Q: What does HSE06 on r2SCAN+rVV10 geometries give for a free-standing (001) film of 6 cation layers cut from tetragonal (P42/nmc) Hf0.5Zr0.5O2 (indexed on a 3.6 × 3.6 × 5.2 Å cell, Hf and Zr in alternate planes, with 2 HCl taken up on each face per 26 Å² cell) (remark: this method missed its lab check; sensitive to the arrangement of H; the k-mesh can miss a band edge)?
A: The average bulk-referenced IP of the two surfaces is 9.97 eV.

Task: estimate the DFT-PBEsol result for cubic Ta in Im3̄m, cubic (under a constant hydrostatic tension of 2 GPa, in tension along [111], other stresses relaxed, stress and strain counted from the hydrostatic state) (remark: not checked against measurements; in r2SCAN an instability sets in before the peak).
Answer: theoretical tensile strength, taken at the first true-stress peak 29.0 GPa and engineering tensile strain at peak stress 35 %

Q: What does CCSD(T)//ωB97X-D3(BJ) give for the gas-phase dissociative electron attachment e⁻ + TiMeF → TiMe⁻ + F (remark: not checked against measurements)?
A: The thermochemical threshold at 0 K is 5.66 eV.

Q: What does DFT (r2SCAN) give for an In atom (bonded to 5 O at 2.06 to 2.21 Å) in amorphous phase of In-Ga-Zn-O with 4:2:3 cation stoichiometry (defect-free, quenched sample 5) (remark: such values missed their lab check, which had only other elements; a learned potential made the glass)?
A: The indium-115 quadrupolar coupling C_Q is 128 MHz and the quadrupolar asymmetry parameter ηQ is 0.55.

Q: What does DFT-PBEsol give for rock-salt MgO with 1 Be for Mg in 16 formula units ((001) film at 0% biaxial strain, space group R3m, pseudocubic axes a ≤ b) (remark: not checked against measurements; includes local shifts around the defects)?
A: The average polar displacement of Mg along a is 0.017 Å, the mean Mg polar displacement ⟨ub⟩ is 0.017 Å, the avg. Mg polar shift ∥ c is 0.017 Å and the ionic polarisation using formal charges is 11.0 μC/cm2.

Task: estimate the harmonic transition-state theory on r2SCAN+rVV10//rev-vdW-DF2 result for the dissociation of adsorbed SiF₃CH₃ into adsorbed CH₃ and SiF₃ on Si-terminated C49 TiSi₂(021) (lattice parameters a < c < b) (remark: the same calculation in rev-vdW-DF2 missed its lab check on barriers).
Answer: decadic logarithm of the forward rate coefficient in s⁻¹ at 200 °C -8.6, decadic logarithm of the forward rate coefficient in s⁻¹ at 300 °C -5.1, decadic logarithm of the forward rate coefficient in s⁻¹ at 400 °C -2.6, log10 kb (s⁻¹ per site, unit coverages) at 300 °C -10.7 and log10 γ at 300 °C, γ = reaction probability per gas-surface collision -18.2

Q: What does r2SCAN+rVV10 give for the reaction Ga* + 3 F* + 2 PEt3(g) → Ga vacancy + GaF3(PEt3)2(g) at a top Ga atom (originally bonded to 3 F and 2 O) on fluorinated β-Ga2O3(010), with 11.6 F per nm² (1.37 nm² cell) (remark: not checked against measurements; the surface is metastable, as it has a lower form)?
A: The overall energy of reaction per atom etched is 2.15 eV.

Task: estimate the DFT-PBEsol result for randomly placed B atoms on Si sites in NiSi in Pnma (12.0 per 100 lattice sites, or 24% of the Si sites) (remark: a cell changed shape, which a film might not allow).
Answer: electronic density of states at the Fermi energy, N(EF) 0.26 states/(eV atom)